Simulation summary

orthorhombic V₂O₅ (space group Pmmn) by revTPSS => E_f -2.2 eV per atom [expt.: formation enthalpy = -370.6 kcal/mol (298.15 K)]